DFT results

Q: What does LAK on r2SCAN geometries give for an O atom (bonded to 2 In and 1 Zn; 3.57 Å from the defect) at an O vacancy holding two H (charge +2; as one H on metal and a hydroxyl; the missing O was bonded to 1 In and 2 Ga; nearest metals Ga at 1.7 Å, In at 2.2 Å, Ga at 2.5 Å, Zn at 3.0 Å and Ga at 3.5 Å) in amorphous InGaZnO4 of low density (5.53 g/cm³) (remark: such values missed their lab check; a learned potential made the glass)?
A: The ¹⁷O quadrupole coupling constant (C_Q) is 5.58 MHz.